{"formula": "BaHgK2Sb2", "sg": "Pmc21", "xc": "r2SCAN+rVV10", "volume per atom [Å³/atom]": 35.1}
{"formula": "Ag2SbSiTe4", "sg": "Fmm2", "xc": "r2SCAN+rVV10", "elastic constant C11 [GPa]": 66.9, "elastic constant C12 [GPa]": 34.6, "elastic constant C13 [GPa]": 29.6, "elastic constant C22 [GPa]": 99.7, "elastic constant C23 [GPa]": 35.4, "elastic constant C33 [GPa]": 34.1}